First-principles data

Within r²SCAN+rVV10, single Y atom on defective monolayer h-BN (divacancy, free-standing) (at the energy maximum along the penetration reaction coordinate) is found to have a perpendicular distance from the mid-plane of the sheet of 0.00 angstrom, an Y Bader charge of 1.92 e, a Hirshfeld moment on Y of 0.21 μB, a total magnetic moment of 1 μB, a nearest-neighbor Y–N distance of 2.08 angstrom and a nearest-neighbor Y–B distance of 2.41 angstrom.
Within r²SCAN on r²SCAN+rVV10 geometries, an N atom (bonded to C and W; one of 2 alike) of gaseous bis(tert-butylimido)bis(dimethylamido)tungsten (W(NtBu)2(NMe2)2) (isolated, in vacuum) is found to have a ground-state q_Bader(N) of -1.23 e and a net Bader charge of the core-ionized nitrogen atom, core-hole charge included of -1.12 e.
the Ti + Pt system (two neutral atoms in free space) (lowest-lying state found, unrestricted orbitals) was studied in scalar-relativistic r²SCAN, where its ⟨S^2⟩ at 1.3 Å separation equals 2.00, its ⟨S^2⟩ at 1.4 Å separation equals 2.00, its ⟨S^2⟩ at 1.5 Å separation equals 2.01, its ⟨S^2⟩ at 1.6 Å separation equals 2.01, its ⟨S^2⟩ at 1.8 Å separation equals 2.01 and its ⟨S^2⟩ at 2 Å separation equals 2.02.
Randomly distributed Al_Ta substitutional defects in ditantalum nitride in P-3m1 (12.1 defects per 100 lattice sites, i.e. 18% of the Ta sublattice, static lattice, directionally averaged) was studied in r²SCAN + Kubo-Greenwood on PBEsol geometries (remark: not checked against measurements), where its residual resistivity ρ0 equals 96.4 micro-ohm cm and its residual resistivity per unit defect concentration equals 8.0 μΩ cm per % of sites.
An ordered monolayer of the silanetriol C12H12O3Si (O-H* + R-Si(OH)3 → O-Si(OH)2R* + H2O, R = biphenyl-4-yl) on β-Si3N4(0001) (6.0 OH/nm², 6.0 NH/nm²) (2 molecules per square nanometre, with 1 in the computational cell) was studied in rev-vdW-DF2 (remark: this kind of calculation missed its lab check; such tilts were far too large; the silanes aren't cross-linked), where its inclination of the molecular tails to the surface normal equals 61 °.
the reaction Rh(CH2CHCHCH2)(Cp)* + O* → Rh(CH2CHCHCH2)* + cyclo[CH(O)CHCHCHCH]* on Rh(111) was studied in harmonic transition-state theory on r²SCAN+rVV10//rev-vdW-DF2 (remark: the same calculation in rev-vdW-DF2 missed its lab check on barriers; a lower path, on which other bonds change too, may exist; only an estimate, as no saddle converged; the slab's lower magnetic state isn't used), where its log10 of the forward reaction rate per site in s⁻¹ at unit coverages and 200 °C equals -4.6, its log10 of the forward reaction rate per site in s⁻¹ at unit coverages and 300 °C equals -1.6, its log10 of the forward reaction rate per site in s⁻¹ at unit coverages and 400 °C equals 0.5 and its log10 of the backward rate constant in site⁻¹ s⁻¹ at 300 °C and unit coverages equals 2.7.
Within transition-state theory on r²SCAN+rVV10 (no better than guessing on published processes), the initial uptake of tricarbonyl(trimethylenemethane)ruthenium after the inhibitor (dimethylamino)trimethylsilane (100 Pa; a full layer wherever it stays) on bare Ru(0001) versus α-cristobalite SiO2(101) with 4.9 Cl per nm² (P_prec = 10 Pa) (remark: this method missed its lab check on sticking probabilities; first steps on ideal surfaces, not a film's selectivity; this approach missed its lab check on selectivity; uptake on Ru(0001) is rough) is found to have a log10 of the uptake rate on Ru(0001) over that on chlorinated cristobalite (150 °C) of 5.9, a log10 of the uptake rate on Ru(0001) over that on chlorinated cristobalite (250 °C) of 4.3 and a log10 of the uptake rate on Ru(0001) over that on chlorinated cristobalite (350 °C) of 3.2.
An In atom (neighbours O at 2.10, 2.12, 2.13, 2.31 and 2.41 Å; H at 1.82 Å; nearest metal Zn at 3.11 Å; 1.82 Å from the defect) at interstitial H (charge -1; as H on metal; nearest metals In at 1.8 Å, In at 2.0 Å, In at 2.9 Å, In at 2.9 Å and In at 3.0 Å) in amorphous In-Zn-O with In:Zn = 1:1 was studied in HSE06 ΔSCF on r²SCAN geometries (remark: not checked against measurements; a learned potential made the glass; usually not the lowest form at this charge; without the cell's charged background, about 0.2 eV higher per unit of positive charge), where its In 3d core-level shift (CLS) from the mean In binding energy in the pristine film equals -0.46 eV.
A freestanding 1.2-nm-diameter nanowire oriented along the [100] direction of PtAl in P213 (38-atom Al19Pt19 repeat unit, axial transport at 300 K) was studied in PBEsol on rescaled r²SCAN geometries (remark: not checked against measurements), where its ballistic conductance for a Fermi level shift of -0.2 eV equals 3.24 G₀, its ballistic conductance for a Fermi level shift of -0.1 eV equals 2.72 G₀, its ballistic conductance for a Fermi level shift of +0.1 eV equals 3.73 G₀ and its ballistic conductance for a Fermi level shift of +0.2 eV equals 3.86 G₀.
W on Ni's site in MnP-type NiSi in Pnma was studied in r2SCAN (remark: not checked against measurements), where its lowest principal elastic dipole moment (positive sign: defect expands the lattice) equals 6.6 eV, its intermediate principal elastic dipole component (sign convention: positive = expansive) equals 10.3 eV and its P1 (elastic dipole principal values ordered P1 ≥ P2 ≥ P3, positive for dilatation of the crystal) equals 13.0 eV.
Within rev-vdW-DF2, an adlayer of atomic Al on Al-terminated Ni2Al3(10-11) (1.21 nm² cell) (remark: not checked against measurements; the program warned about an electronic state) is found to have an E_form per adsorbate (mean, 6.6 nm⁻², μ_Al = bulk Al) of -0.08 eV, an E_form per adsorbate (mean, 8.3 nm⁻², μ_Al = bulk Al) of -0.08 eV, an E_form per adsorbate (mean, 10.8 nm⁻², μ_Al = bulk Al) of -0.07 eV and an E_form per adsorbate (mean, 12.4 nm⁻², μ_Al = bulk Al) of -0.07 eV.
Within CCSD(T)//ωB97X-D3(BJ), dissociative ionization of gas-phase SeOBr2 by electron impact to give SeOBr⁺ + Br + 2e⁻ (remark: not checked against measurements) is found to have a 0 K thermochemical limit for the reaction of 10.90 eV.
Within r²SCAN-D4//ωB97X-D3(BJ), the gas-phase dissociation SiF3(OMe) → SiF3 + OCH3 (remark: not checked against measurements) is found to have a D_0 of 5.04 eV.
The reaction Ge2H6(g) → GeH3* + GeH3* (dissociative adsorption) at the two atoms of one dimer (bare Ge and bare Ge) on H-terminated Si0.75Ge0.25(001)-(2×1) apart from the reaction site, pseudomorphically strained to Si (−1.0%) (lateral cell area of 2.36 nm²) was studied in transition-state theory on HSE06-D3(BJ)//r²SCAN+rVV10 with a ωB97M-V cluster correction (remark: r2SCAN+rVV10 missed its lab check on barriers; one random arrangement of the alloy), where its base-10 logarithm of the rate constant (s⁻¹) at 800 °C, with the adsorbed state as the initial state equals 7.5 and its base-10 logarithm of the rate constant (s⁻¹) at 1000 °C, with the adsorbed state as the initial state equals 8.3.
Within r²SCAN+rVV10, the reaction O-HfBr3* + H → O-HfBr2* + HBr (ligand's removal by a hydrogen atom; following O-H* + HfBr4 → O-HfBr3* + HBr; the grafted Hf is bonded to one O and one OH of the surface) on α-cristobalite SiO2(101) with 4.9 single silanols per nm² (1.63 nm² cell) is found to have a Bader net atomic charge on the reacting Hf atom, transition state of 2.13 e, a Bader net atomic charge on the reacting Br atom, transition state of -0.28 e and a Bader net atomic charge on the reacting H atom, transition state of 0.09 e.
the reaction SiOH* → OH* + Si* on Mo/Si-terminated tetragonal MoSi2(110) was studied in r²SCAN+rVV10//rev-vdW-DF2 (remark: the same calculation in rev-vdW-DF2 missed its lab check; the barrier may be too low, as DFT didn't follow the whole path), where its activation barrier relative to the adsorbed reactant equals 0.94 eV.
A carbon–silicon divacancy (Va_{C}–Va_{Si}) in 3C-silicon carbide (3C polytype, charge +1, spin 3/2, about C3v symmetry, nucleus: C with 4 Si at 1.88 to 1.89 Å, 2.92 Å from the atom with the most spin, mean of 6 alike) was studied in PBEsol on HSE06 geometries (remark: a state with opposed spins is lower; not HSE06's ground state), where its isotropic HFCC for ¹³C equals 4.85 MHz, its ¹³C anisotropic hyperfine parameter b (A∥ = a + 2b) equals 1.75 MHz and its site spin magnetisation (Voronoi-cell integration) equals 0.049 electrons.
solid In(C6H14PSe2)3 (C6H14PSe2 has SMILES CC(C)P(=[Se])([Se-])C(C)C) (hypothetical molecular crystal, P21/c, primitive cell containing 4 f.u., structure prototype: the Ga analog) was studied in rev-vdW-DF2, where its ρ equals 2.056 g/cm^3 and its unit cell dimension along the unique axis equals 20.733 angstrom.
the reaction Ta(CH3O)N* → TaN* + CH3O* on N-terminated ε-TaN(10-11) was studied in r²SCAN+rVV10//rev-vdW-DF2 (remark: the same calculation in rev-vdW-DF2 missed its lab check), where its activation barrier relative to the adsorbed reactant equals 1.38 eV.
Within rev-vdW-DF2, W(110) with one W atom 2.2 Å below the surface replaced by Ga (remark: this method missed its lab check on pure metals) is found to have a substitution energy E_sub with GaH3 gas minus 3/2 H2 as the Ga reservoir and solid W as the W reservoir of -0.60 eV and a ΔE_seg (this site minus the equivalent site at 4.4 Å depth) of 0.14 eV.
adsorbed BCl3 on the hydroxylated (-111) surface of monoclinic ZrO2, with 4.5 bridging OH groups per nm² (non-dissociative adsorption, θ = 0.75 nm⁻²) was studied in r²SCAN+rVV10 (remark: a bond of the surface opens), where its net Bader charge of the adsorbate equals 0.03 e and its adsorbate-induced shift of the vacuum level equals 0.33 eV.
gaseous TaCl4(StBu)⁺ (doublet, cation of: (tert-butanethiolato)tetrachlorotantalum) was studied in ωB97X-D3(BJ), where its shortest central atom–ligand distance d(Ta–Cl) equals 2.208 angstrom, its longest Ta–Cl distance from the central atom to a ligand equals 2.291 angstrom, its distance between the tantalum and sulfur atoms equals 2.509 angstrom, its smallest Cl–Ta–Cl bond angle equals 96 °, its largest chlorine–tantalum–chlorine bond angle equals 152 ° and its narrowest Cl–Ta–S angle equals 77 °.
Within r²SCAN-D4//ωB97X-D3(BJ), the gas-phase dissociative electron attachment e⁻ + ZnEtBr → ZnEt⁻ + Br (remark: not checked against measurements) is found to have a 0 K thermochemical limit for the reaction of 3.40 eV.
Within r2SCAN, an In atom (bonded to 5 O at 2.08 to 2.22 Å) in amorphous oxide with a metal composition of In:Ga:Zn = 1:4:1 (pristine, quenched model 2) (remark: such values missed their lab check, which had only other elements; a learned potential made the glass) is found to have a quadrupole coupling constant C_Q of ¹¹⁵In of -202 MHz and a quadrupolar asymmetry parameter ηQ of 0.79.